Calculated properties

FeCo3B4 (Pm) by r2SCAN => width of the photon-energy range with indefinite permittivity 0.00 eV, C* value in CIELAB colour space 7, CIE L* 79, a* 1, yellowness (b*) 7, smallest eigenvalue of the plasma frequency tensor 1.64 eV